Ca2Ag3AsO6 [C2/m] / r2SCAN meta-GGA / elastic constant C11 166 GPa / elastic constant C12 62.1 GPa / elastic constant C13 62.8 GPa / elastic constant C22 152 GPa / elastic constant C23 49.5 GPa / elastic constant C33 335 GPa
Ba3AlS4Br [Pnma] / r2SCAN+rVV10 / elastic constant C44 27.8 GPa / elastic constant C55 23.5 GPa / elastic constant C66 21.4 GPa
Sc4Pt2Ga5 [P2/m] / r2SCAN meta-GGA / elastic constant C46 5.3 GPa
Tb5Au2Bi [I4/mcm] / r2SCAN meta-GGA / elastic constant C11 99.0 GPa / elastic constant C12 49.7 GPa / elastic constant C13 52.9 GPa / elastic constant C33 87.2 GPa / elastic constant C44 38.4 GPa / elastic constant C66 16.8 GPa